First-principles data

Crystal, Case, Method, Remark, Result
otherwise H-saturated Si(110), "reaction SiHCl3(g) → SiHCl2* + Cl* (dissociative adsorption) at two top atoms that surface each other across a trough (bare Si and bare Si), surface supercell of 1.25 nm²", RPBE//r²SCAN+rVV10, r2SCAN+rVV10 missed its lab check on barriers, activation energy from the adsorbed state 0.47 eV; relative energy of the transition state (zero = separated reactants) 0.63 eV; energy barrier of the reverse step 1.94 eV; overall energy barrier (largest rise from any state to a later one) 0.63 eV
a-SiO2 with an OH site density of 4.1 sites/nm², "reaction C3H9OSi* + H* → C3H10OSi at a full inhibitor layer of (diethylamino)trimethylsilane (bound by SiMe3(NEt2) + H* → SiC3H9* + C4H11N; 2.8 per nm²), supercell area of 1.45 nm²", HSE06-D3(BJ)//r²SCAN+rVV10, r2SCAN+rVV10 missed its lab check on layers' densities and losses; a lower path may exist; an unconfirmed saddle; one patch of a glass that a learned potential made; the slab has a lower form, energy barrier 1.59 eV
a-Al2O3 with an OH site density of 7.2 sites/nm², "reaction Si3H8 → SiH(SiH3)2* + H*, supercell area of 1.11 nm²", HSE06-D3(BJ)//r²SCAN+rVV10, r2SCAN+rVV10 missed its lab check on barriers; a higher saddle may lie on the way; includes a surface proton's move; one patch of a glass that a learned potential made; the slab has a lower form, activation barrier from the adsorbed state 1.54 eV
β-Si3N4(0001) with surface group densities of 6.0 nm⁻² (OH) and 6.0 nm⁻² (NH), "reaction N-H* + RuO4 → N-RuO3(OH)*, supercell area of 1.50 nm²", HSE06-D3(BJ)//r²SCAN+rVV10, r2SCAN+rVV10 missed its lab check on barriers; a lower path may exist; the slab has a lower form, activation barrier from the adsorbed state 2.46 eV; ΔETS (vs. separated reactants) 1.97 eV
"HfO2(-111) (monoclinic, fluorinated surface, 18.3 F/nm²)", "ligand transfer F* + BBr3 → Br* + BFBr2, which hands Br to a top Hf atom (originally bonded to 5 F and 3 O), cell area 1.31 nm²", rev-vdW-DF2//r²SCAN+rVV10, "r2SCAN+rVV10 missed its lab check on barriers; a lower path may exist; a surface atom is also pulled from its site; the starting site has a lower form; the surface is metastable, as it has a lower form", "activation energy from the adsorbed state 0.73 eV; apparent activation barrier relative to the separated reactants 0.39 eV; Ea,rev (from the adsorbed products) 0.66 eV"
"H/Si(001)-(2×1), H-covered everywhere but the reaction site", "reaction SiHCl3(g) → SiHCl2* + Cl* (dissociative adsorption; SiHCl2 goes to the Ge atom and Cl to the Si atom) at neighbouring atoms of two dimers in one row (bare Si and bare Ge), surface supercell of 2.36 nm²", r²SCAN+rVV10, this method missed its lab check on barriers, activation energy from the adsorbed state 0.27 eV; relative energy of the transition state (zero = separated reactants) -0.13 eV; energy barrier of the reverse step 2.18 eV; overall energy barrier (largest rise from any state to a later one) 0.27 eV
TiN(100) (clean surface), "reaction [C2H3O2]* + Ru(dmbd)(CO)3 → [C2H3O2]Ru(dmbd)(CO)2* + CO (Ru(dmbd)(CO)3 = tricarbonyl(2,3-dimethylbutadiene)ruthenium) at a full inhibitor layer of acetic acid (bound by AcOH → C2H3O2* + ½ H2; 5.6 per nm²), supercell area of 1.78 nm²", r²SCAN+rVV10, "not checked against measurements; from a constrained structure, not a true saddle; its electronic state is in doubt", activation barrier from the adsorbed state 4.24 eV
Ru(0001) (clean surface), "reaction Ti(NMe2)4 → Ti(NMe2)3* + NMe2* (Ti(NMe2)4 = tetrakis(dimethylamido)titanium), supercell area of 1.01 nm²", r²SCAN+rVV10, this method missed its lab check on barriers; crowded by its periodic images, activation barrier from the adsorbed state 0.75 eV